Simulation summary

Calculations on a neutral Al interstitial in BaZnAl₃ (I4mm, tetragonal) (45-atom supercell, referenced to the pure elements) with HSE06 (remark: doubtful: it includes the strain energy of another functional's geometry) yield an E_form of 1.5 eV.
Calculations on a neutral Ga vacancy (site 3 of 3) in Ga3Al4P4As3 (R3m) (42-atom cell, from the pure elements) with HSE06 (remark: doubtful: it includes the strain energy of another functional's geometry) yield an E_form of 4.5 eV.
Calculations on neutral Ga on the In site (site 1 of 4) in ordered In₀.₈Ga₀.₂As (Cm, monoclinic) (30-atom supercell, referenced to the pure elements) with r2SCAN+rVV10 (remark: doubtful: it includes the strain energy of another functional's geometry) yield an E_form of 0.0 eV.
Calculations on a neutral vacant Sb site (next to 2 Al and 2 Ga) in ordered Ga₀.₂₅Al₀.₇₅Sb (Amm2, orthorhombic) (32-atom supercell, referenced to the pure elements) with TM (remark: doubtful: it includes the strain energy of another functional's geometry) yield an E_form of 3.4 eV.
Calculations on a neutral Ga interstitial in La₂Pt₃NiGa₄ (P-4m2, tetragonal) (30-atom supercell, referenced to the pure elements) with r²SCAN yield an E_form of 0.7 eV.
Calculations on a neutral Cu interstitial in BaRuSbO6 (P312) (27-atom cell, from the pure elements) with r²SCAN yield an E_form of 0.3 eV.
Calculations on a neutral W vacancy (site 1 of 4) in Ta2W9Mo (I4/mmm) (24-atom cell, from the pure elements) with r2SCAN+SOC yield an E_form of 3.8 eV.
Calculations on a neutral vacant Ni site in Co₂NiAl₃ (P3m1, trigonal) (54-atom supercell, referenced to the pure elements) with GGA-PBEsol yield an E_form of 1.5 eV.
Calculations on a neutral vacant I site (site 2 of 2) in NbCl₂I₂ (Immm, orthorhombic) (40-atom supercell, referenced to the pure elements) with HSE06+D3(BJ) (remark: doubtful: it includes the strain energy of another functional's geometry) yield an E_form of 2.7 eV.
Calculations on a neutral Li interstitial in ferric arsenate (P-1, triclinic) (36-atom supercell, referenced to the pure elements) with r²SCAN yield an E_form of -2.7 eV.
Calculations on neutral In on the Al site (site 3 of 4) in InAl₄P₄As (Imm2, orthorhombic) (30-atom supercell, referenced to the pure elements) with r2SCAN+D3(BJ) yield an E_form of 0.7 eV.
Calculations on a neutral Ag vacancy in SrAg2GaGe (I4mm) (25-atom cell, from the pure elements) with GGA-PBEsol yield an E_form of 1.0 eV.
Calculations on a neutral Te vacancy (site 4 of 5) in Mo3VS3Te5 (P1) (24-atom cell, from the pure elements) with LDA (remark: doubtful: it includes the strain energy of another functional's geometry) yield an E_form of 2.1 eV.
Calculations on neutral Mg on the Au site in MgSc₂Au (P4/mmm, tetragonal) (32-atom supercell, referenced to the pure elements) with r²SCAN yield an E_form of 1.8 eV.
Calculations on a neutral Nb-on-Ta antisite (site 2 of 2) in TaNb2CN2 (P3m1) (48-atom cell, from the pure elements) with PET-OMat-S (machine-learned potential) yield an E_form of 0.1 eV.
With GGA-PBEsol, we obtain for a neutral Ga interstitial in Ba₂Pd₆GaAs (R-3m, rhombohedral) (30-atom supercell, referenced to the pure elements) an E_form of 0.2 eV.
With GGA-PBEsol, we obtain for neutral Cu on the Ta site (14-fold site) in Ta₄Cu₃ (P6/mmm, hexagonal) (28-atom simulation cell, Cu-rich chemical potentials) an E_form of 0.9 eV.
With SOGGA, we obtain for neutral In on the Ga site (site 2 of 3) in InGa₅P₆ (P2, monoclinic) (24-atom supercell, referenced to the pure elements) an E_form of 0.5 eV.
Calculations on a neutral vacant Ti site (site 1 of 2) in Ti₃NbRu₃Co (Amm2, orthorhombic) (32-atom supercell, referenced to the pure elements) with GGA-PBEsol yield an E_form of 3.0 eV.
With PET-MAD-S 1.6 (machine-learned potential), we obtain for a neutral Ga-on-Au antisite (site 2 of 4) in Au4Ga3Sn3 (P3m1) (40-atom cell, from the pure elements) an E_form of 0.7 eV.
With MS-PBEl, we obtain for a neutral vacant La site in Ca₄La (R-3m, rhombohedral) (35-atom simulation cell, Ca-rich chemical potentials) (remark: doubtful: it includes the strain energy of another functional's geometry) an E_form of 1.3 eV.
Calculations on a neutral vacant Hf site (site 1 of 4) in Hf₄Zr₃C₂N₅ (P1, triclinic) (42-atom supercell, referenced to the pure elements) with mBEEF (remark: doubtful: it includes the strain energy of another functional's geometry) yield an E_form of 1.9 eV.
With r²SCAN, we obtain for a neutral vacant Cd site (site 4 of 5) in Cd₅ZnS₆ (Pm, monoclinic) (24-atom supercell, referenced to the pure elements) an E_form of 4.5 eV.
With GGA-PBEsol, we obtain for a neutral vacant Al site (site 1 of 3) in Ga₄Al₃P₄As₃ (R3m, rhombohedral) (42-atom supercell, referenced to the pure elements) (remark: doubtful: it relaxed to a cell whose proportions differ from the given one's by over 8%) an E_form of 4.9 eV.
Calculations on neutral Sr on the Hf site in Ba₂SrHf₂O₇ (I4/mmm, tetragonal) (24-atom supercell, referenced to the pure elements) with BEEF-vdW (remark: doubtful: it includes the strain energy of another functional's geometry) yield an E_form of 9.7 eV.
Calculations on a neutral Sb interstitial in CsKSb3 (Fmmm) (30-atom cell, from the pure elements) with SCAN (remark: doubtful: it includes the strain energy of another functional's geometry) yield an E_form of 0.8 eV.
With PET-OMat-S (machine-learned potential), we obtain for a neutral Ir vacancy in B2 ScIr (Pm-3m) (32-atom cell, Ir-rich) an E_form of 1.9 eV.
With HSE06, we obtain for a neutral vacant Cl site in TlO₃Cl (R3m, rhombohedral) (35-atom supercell, referenced to the pure elements) (remark: doubtful: it includes the strain energy of another functional's geometry) an E_form of 4.7 eV.
With rev-vdW-DF2, we obtain for a neutral Pt-on-Pd antisite in PtPdSi (P4/nmm) (24-atom cell, from the pure elements) (remark: doubtful: it includes the strain energy of another functional's geometry) an E_form of 0.2 eV.
Calculations on a neutral vacant N site (5-fold site) in Hf₃Zr₃TaN₈ (R-3m, rhombohedral) (30-atom supercell, referenced to the pure elements) with GGA-PBEsol yield an E_form of 3.3 eV.
Calculations on a neutral F interstitial in B₂PSb (R3m, rhombohedral) (32-atom supercell, referenced to the pure elements) with WC (remark: doubtful: it includes the strain energy of another functional's geometry) yield an E_form of 0.0 eV.
Calculations on a neutral H interstitial in Sr2RuRhO6 (R-3) (30-atom cell, from the pure elements) with r2SCAN+D3(BJ)-ATM (remark: doubtful: it includes the strain energy of another functional's geometry) yield an E_form of 0.1 eV.